DFT results

compound & symmetry & theory & remark & E$_{f}$ [eV per atom] & lab value \\
\hline
Rb$_{2}$ZnCdOSe$_{2}$ & Cm & r²SCAN+D4 & doubtful: it includes the strain energy of another functional's geometry & -1.2 & - \\
TiNb$_{2}$RuN$_{4}$ & P$\bar{3}$m1 & DFT-r2SCAN & - & -0.9 & - \\
Y$_{3}$SnAs$_{4}$ & Pm$\bar{3}$m & OFR2 & doubtful: it includes the strain energy of another functional's geometry & -1.2 & - \\
In$_{2}$S$_{3}$ & I4$_{1}$md & DFT-HSE06 & - & -0.6 & In2S3 (I41/amd): formation enthalpy = -355.6 kJ/mol (298 K) \\